Simulation summary

NiW2O7 (space group Pa-3) | r2SCAN+U+rVV10 | volume 16.7 Å³ per atom